Simulation summary

InGaAsSb (Pmm2), -0.75% biaxial strain in the (001) plane | PBEsol | maximum distance from As to its first-shell neighbors 2.633 Å | out-of-plane strain ε_⊥ for the (001) orientation 0.769 %
monoclinic Nb4AsP3 (C2, no. 5), -0.8% biaxial strain in the (001) plane | PBEsol | maximum distance from As to its first-shell neighbors 2.563 Å | out-of-plane strain ε_⊥ for the (001) orientation 0.332 %
ThCr2Si2-type BaPd2As2 (I4/mmm), +2.4% biaxial strain in the (001) plane | PBEsol (remark: doubtful) | maximum distance from As to its first-shell neighbors 2.684 Å
In2GaAs2Sb (Cm), +0.8% biaxial strain in the (100) plane | r2SCAN | maximum distance from As to its first-shell neighbors 2.665 Å | out-of-plane strain ε_⊥ for the (100) orientation -0.475 %